Relaxed structures from a DFT study of AlH3(N(CH3)3) adsorbed on Al-terminated θ-CuAl2(001) precovered with 0.5 iPr-amd per nm²

They can include metastable forms and reference structures, such as a clean host or a free molecule. Learned potentials proposed many of the starting structures, and made any amorphous part.

A slab (Al80C8Cu30H17N2), relaxed in rev-vdW-DF2 with the first 60 atoms held:
137
Lattice="13.5152 0 0 0 13.5152 0 0 0 27.5" pbc="T T F"
Al 2.275 0.068 6
Al 5.474 0.428 6
Al 13.447 2.275 6
Al 3.131 2.635 6
Al 7.681 2.771 6
Al 10.88 3.131 6
Al 5.338 4.978 6
Al 8.537 5.338 6
Al 13.087 5.474 6
Al 2.771 5.834 6
Al 10.744 7.681 6
Al 0.428 8.041 6
Al 4.978 8.177 6
Al 8.177 8.537 6
Al 2.635 10.384 6
Al 5.834 10.744 6
Al 10.384 10.88 6
Al 0.068 11.24 6
Al 8.041 13.087 6
Al 11.24 13.447 6
Cu 0 0 7.218
Cu 9.461 1.352 7.218
Cu 5.406 2.703 7.218
Cu 1.352 4.055 7.218
Cu 10.812 5.406 7.218
Cu 6.758 6.758 7.218
Cu 2.703 8.109 7.218
Cu 12.164 9.461 7.218
Cu 8.109 10.812 7.218
Cu 4.055 12.164 7.218
Al 3.987 0.924 8.435
Al 7.186 1.284 8.435
Al 11.736 1.419 8.435
Al 1.419 1.779 8.435
Al 9.393 3.627 8.435
Al 12.591 3.987 8.435
Al 3.627 4.122 8.435
Al 6.826 4.482 8.435
Al 1.284 6.33 8.435
Al 4.482 6.69 8.435
Al 9.033 6.826 8.435
Al 12.232 7.186 8.435
Al 6.69 9.033 8.435
Al 9.889 9.393 8.435
Al 0.924 9.529 8.435
Al 4.122 9.889 8.435
Al 12.096 11.736 8.435
Al 1.779 12.096 8.435
Al 6.33 12.232 8.435
Al 9.529 12.591 8.435
Cu 0 0 9.653
Cu 9.461 1.352 9.653
Cu 5.406 2.703 9.653
Cu 1.352 4.055 9.653
Cu 10.812 5.406 9.653
Cu 6.758 6.758 9.653
Cu 2.703 8.109 9.653
Cu 12.164 9.461 9.653
Cu 8.109 10.812 9.653
Cu 4.055 12.164 9.653
Al 2.27 0.082 10.806
Al 5.508 0.425 10.783
Al 13.406 2.267 10.778
Al 3.116 2.617 10.806
Al 7.696 2.8 10.797
Al 10.884 3.109 10.774
Al 5.318 4.993 10.814
Al 8.541 5.329 10.822
Al 2.775 5.825 10.807
Al 10.725 7.686 10.807
Al 0.419 8.004 10.797
Al 4.989 8.194 10.813
Al 8.197 8.546 10.817
Al 2.603 10.392 10.805
Al 5.832 10.726 10.806
Al 10.389 10.934 10.767
Al 0.07 11.244 10.813
Al 8.059 13.09 10.844
Al 11.225 13.463 10.848
Al 13.078 5.457 10.858
Cu 13.457 0.021 12.145
Cu 9.449 1.333 12.118
Cu 5.389 2.734 12.114
Cu 1.299 4.034 12.141
Cu 10.823 5.39 12.134
Cu 6.77 6.763 12.134
Cu 2.704 8.11 12.117
Cu 12.169 9.448 12.105
Cu 4.027 12.163 12.116
Cu 8.13 10.87 12.155
Al 1.478 1.742 13.043
Al 12.459 3.65 13.002
Al 11.929 11.735 12.981
Al 6.307 12.339 13.008
Al 3.973 0.932 13.079
Al 7.153 1.305 13.063
Al 9.408 3.599 13.109
Al 3.596 4.17 13.078
Al 6.919 4.459 13.064
Al 1.248 6.341 13.087
Al 4.469 6.643 13.075
Al 9.075 6.908 13.074
Al 12.276 7.174 13.083
Al 6.664 9.06 13.083
Al 9.896 9.413 13.083
Al 0.936 9.565 13.074
Al 4.172 9.876 13.071
Al 1.734 12.065 13.077
Al 11.528 1.134 13.449
Al 9.422 12.674 13.375
H 13.266 1.457 15.145
H 7.726 11.806 15.132
N 11.401 0.647 15.339
N 9.432 12.906 15.316
C 12.643 1.139 16.007
C 8.31 12.192 15.99
C 10.445 13.477 15.99
H 7.067 0.454 16.1
H 0.005 12.665 16.099
H 11.89 3.164 16.224
H 9.46 10.355 16.223
C 13.493 0.07 16.703
C 7.338 13.113 16.735
H 1.01 0.442 16.789
C 12.449 2.425 16.818
C 8.697 10.93 16.772
H 7.807 10.289 16.873
H 6.415 12.556 16.961
H 13.434 2.855 17.055
C 10.553 13.282 17.483
H 11.069 12.333 17.693
H 13.149 13.332 17.714
H 7.729 13.501 17.686
H 11.915 2.276 17.767
H 9.073 11.132 17.783
H 11.116 0.571 17.958
H 9.57 13.235 17.952
